compound	symmetry	system	functional	remark	defect formation enthalpy with the Fermi energy at midgap [eV]
Al2InAs3	Cc, no. 9	missing In atom, at the defect's most favorable μ limit	r2SCAN+rVV10 with HSE06 band edges	further charges may be stable	2.73
InCuSeS	Cc, no. 9	H interstitial, at the defect's most favorable μ limit	r2SCAN with HSE06 band edges	-	1.38
AgBaAs	P63/mmc, no. 194	missing Ag atom, at the defect's most favorable μ limit	r2SCAN+rVV10 with HSE06 band edges	-	-0.22
TiSrSiO5	C2/c, no. 15	antisite Si on the Ti sublattice, at the defect's most favorable μ limit	r2SCAN with HSE06 band edges	further charges may be stable	0.95
CdTe	-	Ag replacing Cd, at the defect's most favorable μ limit	r2SCAN+rVV10 with HSE06 band edges	-	0.28
Rb2AgAs3Se6	P21/c	Ag on As's site, site 4e at 0.28 0.09 0.65, in the growth that favours it most	r2SCAN+rVV10 with HSE06 band edges	-	0.74
CdHoCsTe3	Cmcm, no. 63	missing Te atom, Wyckoff position 8f (0, 0.38, 0.54), at the chemical potential limit most favorable to the defect	r2SCAN+rVV10 with HSE06 band edges	further charges may be stable	1.42
Sn2Zr3Se8	C2/m, no. 12	Se self-interstitial, at the defect's most favorable μ limit	r2SCAN+rVV10 with HSE06 band edges	further charges may be stable	0.65
trigonal Bi2Mg3	-	Li interstitial, at the defect's most favorable μ limit	r2SCAN+rVV10 with HSE06 band edges	-	0.42
AlSr2GeP	P21/m, no. 11	antisite P on the Ge sublattice, at the defect's most favorable μ limit	r2SCAN+rVV10 with HSE06 band edges	-	0.60
Ga2GeSe	I-42d, no. 122	Se self-interstitial, at the defect's most favorable μ limit	r2SCAN with HSE06 band edges	-	3.04
HgAg4Ge2S7	Cc, no. 9	missing Ag atom, 4a site (0.21, 0.31, 0.07), most favorable growth conditions for the defect	r2SCAN with HSE06 band edges	-	0.37
BiO4N	Pcca, no. 54	Cl replacing O, 4c site at fractional coordinates (0, 0.51, 0.25), chemical potentials from the compound's predicted decomposition products	r2SCAN+rVV10 with HSE06 band edges	further charges may be stable	3.02
sinoite (Si2ON2)	-	O self-interstitial, at the defect's most favorable μ limit	r2SCAN with HSE06 band edges	further charges may be stable	4.48
Mg2TeSe	I-42d, no. 122	antisite Te on the Se sublattice, at the defect's most favorable μ limit	r2SCAN+rVV10 with HSE06 band edges	-	-0.01
SnAg2GeS4	Pmn21, no. 31	antisite Sn on the Ag sublattice, at the defect's most favorable μ limit	r2SCAN with HSE06 band edges	further charges may be stable	1.03